Calculations on tetragonal GaNiFeNb [I-4m2] with DFT-LDA yield a density of states within about 0.4 eV of the Fermi energy of 0.716 states/eV per atom.